1. m-zirconium dioxide, tantalum-vacancy pair (Ta_Zr–V_O), charge +1, on the O site with 4 Zr at 2.15 to 2.27 Å, atom: Ta with 6 O at 1.94 to 2.24 Å, part of the defect: HSE06 ΔSCF on r²SCAN geometries (remark: such values missed their lab check, which had only other elements; the frozen core may make Ta's shifts 10 to 20% too large) core-level Ta 4f binding-energy shift (relative to Ta on Zr's site at charge +1) -1.21 eV
2. RuTi [#221], iridium at the titanium position, Δμ_i ≤ 0 and vacancy E_f ≥ 0 as the only bounds on the rich limits, no limits from other compounds: r2SCAN (remark: not checked against measurements) solution energy (Ru-rich, Ir from bulk Ir) 1.04 eV, solution energy (Ti-rich, Ir from bulk Ir) 2.73 eV
3. the reaction Mo(C6H6)(CO)3* → Mo(cyclo[CCHCHCHCHCH])(CO)3* + H* on Mo(110) precovered with 11.4 H per nm², 1.75 nm² cell: r²SCAN+rVV10//rev-vdW-DF2 (remark: the same calculation in rev-vdW-DF2 missed its lab check on clean surfaces' barriers; the barrier may be too high, as the path starts above the reactants' lowest state; it binds differently on the clean surface) energy of the transition state less that on the clean surface, both relative to the gas 2.05 eV
4. HfO2 [Pca21], La on Hf's site next to N on O's site, in its lowest form at each charge: r2SCAN (remark: the supercell may bias an open shell's anisotropy; not checked against measurements) lowest principal value of the elastic dipole (positive if it expands the crystal) (charge +1, Fermi level at the valence band top) 17.0 eV, middle principal value of the elastic dipole (positive if it expands the crystal) (charge +1, Fermi level at the valence band top) 22.3 eV, highest principal value of the elastic dipole (positive if it expands the crystal) (charge +1, Fermi level at the valence band top) 25.8 eV
5. reaction Ir(MeCp)* + O* → Ir(cyclo[C(CH2)CHCHCHCH])* + OH* on Ir(100): RPBE//rev-vdW-DF2 (remark: this method puts whole depositions too far uphill; an adsorbate's ring lies on the surface, and has nearly left its metal) reaction energy (each species adsorbed separately) 0.21 eV
6. ZrSiO4 [I41/amd], P on Si's site next to a vacancy of Si, in its lowest form at each charge: r2SCAN (remark: not checked against measurements) relaxation volume (charge 0) 4.1 Å³
7. amorphous oxide of In and Ga in the atomic ratio 1:2, O atom (bonded to 2 In and 2 Ga; to 2 In and 1 Ga without the defect; 2.61 Å from the defect) at interstitial H (charge -1; as H on metal; nearest metals In at 1.8 Å, Ga at 1.9 Å, Ga at 2.6 Å, In at 2.7 Å and Ga at 3.2 Å): r2SCAN (remark: such values missed their lab check; a learned potential made the glass; usually not the lowest form at this charge) quadrupole coupling C_Q of ¹⁷O 3.07 MHz, field-gradient asymmetry η 0.67
8. the intermediate in the aqueous cleavage of the Si-C bond of Si(OH)-CH2 at a corner of the cage Si4(CH2)6, whose other corners bear H (a cluster model of SiC) by OH⁻, 3 further explicit waters, etchant at 1 mol/L, associative path; at this point: adduct: B3LYP-D4/C-PCM Si-C distance (bond to the leaving group) 1.908 Å
9. diamond cubic Si [Fd-3m], Pt on Si's site next to S on Si's site, charge -1, spin 1/2, about Cs symmetry, nucleus: Si with 4 Si at 2.36 to 2.39 Å, 4.03 Å from the atom with the most spin, mean of 2 alike: PBEsol on HSE06 geometries (remark: this charge is never the stable one) net spin on the atom (in its Voronoi cell) 0.016 electrons
10. the gas-phase dissociative electron attachment e⁻ + LaCp2H → LaCp2 + H⁻: PBE0-D3(BJ)//ωB97X-D3(BJ) (remark: not checked against measurements) thermochemical threshold energy at 0 K 2.18 eV
11. polar orthorhombic (Pca21) HfO2 with Gd on 6.25% of the cation sites and compensating vacancies on 1.56% of the O sites, (111) film at 0% biaxial strain, one quasi-random Hf30Gd2O63 cell, uniform polarization reversal with oxygen crossing the cation planes, through Pbcm: LDA (remark: not checked against measurements) switching barrier 159.4 meV per formula unit, energy of the reversed state relative to the start, with the dopants left in place 3.3 meV per formula unit, spontaneous polarization (half the charge switched along c) 66.8 μC/cm²
12. HfH(NH2)Cl(ads) → HfH(NH2)(ads) + Cl(ads) on HfN(100) with mixed Hf/N termination: harmonic transition-state theory on optB88-vdW//rev-vdW-DF2 (remark: the same calculation in rev-vdW-DF2 missed its lab check on barriers) log10 of the forward rate constant in s⁻¹ (200 °C) 5.3, log10 of the forward rate constant in s⁻¹ (300 °C) 6.6, log10 of the forward rate constant in s⁻¹ (400 °C) 7.5, log10 of the backward rate constant in s⁻¹ (300 °C, per site at unit coverages) 9.0
13. β-Si3N4(0001) with surface group densities of 6.0 nm⁻² for NH2 and 6.0 nm⁻² for NH, etch step (*N)2(*NH)Ti(NH2) + HCl(g) → (*N)2(*NH)TiCl + NH3(g) (HCl replacing NH2; Ti in place of the reacting Si atom), 1.50 nm² surface cell: r²SCAN+rVV10 (remark: the saddle covers only a later part of the step) zero-point correction to the activation barrier (from the start of the path) -0.04 eV, zero-point correction to the transition-state energy (relative to the separated reactants) 0.20 eV
14. lone Mo adatom at a square-microfaceted A step on Al(111): transition-state theory on RPBE with r²SCAN+rVV10's prefactor (remark: the same calculation in r2SCAN+rVV10 missed its lab check on barriers; the adatom is metastable, as it's lower once it enters or rearranges the surface) rate per path of hopping on the terrace (25 °C) 1e+09 s⁻¹, rate per path of hopping on the terrace (100 °C) 5.2e+09 s⁻¹, rate per path of hopping on the terrace (250 °C) 3.4e+10 s⁻¹, rate per path of hopping on the terrace (400 °C) 9.8e+10 s⁻¹
15. 4H-silicon carbide [#186], magnesium-carbon pair (Mg_Si–C_i), cubic-like Si lattice site (k), N↑ − N↓ = 0 at charge +2 and 1 at charge +1 (moments in μB), local-minimum but not lowest-energy structure at charge +1: HISS (remark: the same atoms are lower as another defect; such values missed their lab check) emission width at 0 K (electron capture at charge +2) 0.39 eV, emission width at 0 K (hole capture at charge +1) 0.43 eV
16. splitting of CHCHO* into co-products HCO* and CH* on the (100) face of rhodium: RPBE//rev-vdW-DF2 (remark: not checked against measurements) reaction energy (each species adsorbed separately) -0.63 eV
17. SiO2 on Si(001) (model 3), Si atom (bonded to 1 H at 1.48 Å and 3 Si at 2.31 to 2.33 Å; bonded to the added H; 2.1 Å into the Si from the interface) at a Si vacancy with added 3 H (charge 0; spin moment 1 μB; 3.3 Å into the Si from the interface) in a stack: HSE06 ΔSCF (remark: atoms' shifts narrowly missed their lab check; one small model of the interface; the mean of any spin-split line; the frozen core made Si's shifts 12% too large in test molecules) core-level Si 2p binding-energy shift (relative to the same atom without the defect) -0.04 eV
18. β-gallium(III) oxide, lead at the gallium position, 6-fold O-coordinated Ga site, mean distance 2.00 Å, total magnetic moment 0 μB for q = +1 and 1 μB for q = 0: DD-r²SCAN (remark: one charge is never the lowest (negative U)) transition level above valence band (+1/0) 4.15 eV, transition level below conduction band (+1/0) 1.39 eV
19. non-crystalline In–Ga–Zn oxide with [In]:[Ga]:[Zn] = 2:3:1, O atom (of a hydroxyl; neighbours Ga at 1.87 Å (which has 4 O), Ga at 2.26 Å (5 O), In at 2.32 Å (6 O); H at 0.993 Å; 0.99 Å from the defect) at interstitial H (charge +1; as a hydroxyl; nearest metals Zn at 2.3 Å, Zn at 2.4 Å, Ga at 2.4 Å, Ga at 2.5 Å and In at 3.0 Å), spectral broadening 1 eV, measured ZnO peak used as the energy calibration standard: r²SCAN with half a core hole (remark: such values missed their lab check; a learned potential made the glass) onset of the O K-edge absorption (where the cross-section reaches 0.25 Mb) 533.83 eV, centroid of the O K-edge absorption (over 528 to 548 eV) 540.47 eV, peak energy of the O K-edge absorption (1st of 2 peaks) 536.4 eV, peak energy of the O K-edge absorption (2nd of 2 peaks) 541.0 eV
20. Si dangling bond with three N back-bonds plus an added Cl atom near the interface between Si3N4 and the polar faces of Al0.25Ga0.75N, 5.1 Å from the N-face Al0.25Ga0.75N (000-1) interface (interface 2) into the amorphous Si3N4: HSE06 (remark: one site in one model) net spin moment (charge state 0) 0.00 μB, length of the Cl atom's shortest bond, to Si (charge state 0) 1.990 Å, intrinsic atomic orbital (IAO) charge of the Cl atom (charge state 0) -0.21 e
21. an N vacancy near the interface of Si3N4 on the polar faces of GaN, 0.8 Å into the GaN from interface 2, the N face, (000-1), of GaN against Si3N4, at a site bonded to 3 Ga + 1 Si: TASK (remark: one site in one model; a metastable level in HSE06; the same calculation in HSE06 missed its lab check) transition level above valence band of GaN (+1/0) 2.36 eV
22. HZO (HfZrO4) [#4], arsenic interstitial defect, ordered structure, atoms exchanged with the bulk elements: rev-vdW-DF2 with HSE06 band edges (remark: a lower state may be missing; not checked against measurements) most stable charge with Fermi level in mid gap 3 e
23. amorphous In-Zn oxide (In:Zn = 5:1), O atom (bonded to 3 In; 2.96 Å from the defect) at an O vacancy (charge 0; the missing O was bonded to 3 In; nearest metals In at 1.6 Å, In at 1.9 Å, In at 2.1 Å, In at 3.6 Å and In at 3.6 Å): r2SCAN (remark: such values missed their lab check; a learned potential made the glass) quadrupole coupling C_Q of ¹⁷O 5.60 MHz, field-gradient asymmetry η 0.42
24. alpha-aluminum oxide, silver at the aluminum position, charge +1, spin 1/2, about C1 symmetry, nucleus: O with 3 Al at 1.87 to 1.99 Å and 1 Ag at 1.97 Å, 1.97 Å from the atom with the most spin, mean of 2 alike: HSE06 principal ¹⁷O hyperfine value (smallest in size) -6.49 MHz, principal ¹⁷O hyperfine value (middle in size) -6.58 MHz, principal ¹⁷O hyperfine value (largest in size) -32.4 MHz, core-polarization part of the isotropic ¹⁷O hyperfine coupling 6.59 MHz
25. low-density a-InGaZnO4 model with ρ = 5.24 g·cm⁻³, O atom (bonded to 2 In, 1 Ga and 1 Zn; 3.05 Å from the defect) at an O vacancy with one H 2.1 Å away (charge -1; as H on metal; the missing O was bonded to 2 Ga and 1 Zn; the metals nearest to the vacant site are Ga at 1.4 Å, Ga at 1.4 Å, Zn at 1.9 Å, Ga at 3.8 Å and In at 3.8 Å): r2SCAN (remark: not checked against measurements; a learned potential made the glass; metals trap two of the electrons, and in HSE06 such forms are almost never as stable as charge +1; without the cell's charged background, about 0.2 eV higher per unit of positive charge; with the core hole its sign may differ) initial-state O 1s binding-energy shift (relative to its element's mean in the defect-free film) -0.38 eV, initial-state O 1s binding-energy shift (relative to the same atom without the defect) -0.17 eV
26. MoO2Br2* scission to MoO2Br* + Br* on Si-terminated Mo3Si (110) precovered by 7.4 Br nm⁻², surface cell area 1.35 nm²: r²SCAN+rVV10//rev-vdW-DF2 (remark: the same calculation in rev-vdW-DF2 missed its lab check on clean surfaces' barriers; only an estimate, as no saddle converged; it binds differently on the clean surface) energy of the transition state less that on the clean surface, both relative to the gas 3.99 eV
27. Ta–O bond cleavage in TaO(OH)2-OTaO(OH)2 (a cluster model of Ta2O5) by HF2⁻ in aqueous solution, 6 extra explicit H2O, [etchant] = 1 M, incoming ligand coordinates to the metal first: ωB97M-V/SMD//B3LYP-D4 (remark: this method missed its lab check; the change with temperature is unreliable; rough, as its top isn't a saddle; the metal has fewer neighbors than in many solids, so may react far more easily than its film; the metal may hold too few waters; ωB97M-V's barriers on metals are below measured ones; forms with a further bridge, which can be much lower, were left out) Gibbs energy barrier at 80 °C (largest rise from the reactants or any minimum reached first) 68.8 kJ/mol, log10 of the Eyring rate per bond in s⁻¹ (80 °C, 1 mol/L of etchant) 2.7
28. CdS [F-43m], (111) surface, 20.4 Å slab, with a stepped cut in a cell of 8.31 × 8.31 Å at 60°, on one of the slab's two faces, for the S atom 0.90 Å below the outermost atom: r2SCAN (remark: may depend on the slab's thickness) Bader charge -0.86 e, shortest S-Cd distance 2.474 Å
29. rutile stannic oxide, ruthenium diffusing interstitially, path: the lowest for long-range travel, charge +2: HSE06 (remark: a change of spin could lower the barrier; not checked against measurements) migration barrier 2.00 eV
30. gas-phase protolysis MoHCp(CO)3 + CH3OH → Mo(CH3O)Cp(CO)3 + H2: ωB97X-D3(BJ) Mo-O distance (new bond in the first product) 2.05 Å, Mo-O Mayer bond order (new bond in the first product) 0.81, Hirshfeld charge on the Mo in the first product 0.41 e, H-H distance (new bond in the second product) 0.76 Å, H-H Mayer bond order (new bond in the second product) 1.00
31. perovskite KNbO3, (111) film at 0% biaxial strain, space group Cm, pseudocubic axes a ≤ b ≤ c: PBEsol (remark: not checked against measurements; functionals give different space groups) mean polar displacement of Nb along a 0.093 Å, mean polar displacement of Nb along b 0.108 Å, mean polar displacement of Nb along c 0.107 Å
32. a shorted capacitor of tetragonal (P4mm) BaTiO3 (001) between Pt(001) electrodes, 17 cation planes thick, ending in TiO2, fcc Pt strained to fit the film, abrupt single-domain model, with Hf in place of all the outermost cations at its top interface, polarized toward the top interface: PBEsol with a finer k-mesh on r²SCAN+rVV10 geometries (remark: the same calculation in HSE06 missed its lab check; a band edge may be pinned at the Fermi level) electron barrier (interface that the polarization points away from) 0.24 eV, electron barrier (interface that the polarization points toward) 0.44 eV, hole barrier (interface that the polarization points away from) 1.59 eV, hole barrier (interface that the polarization points toward) 1.39 eV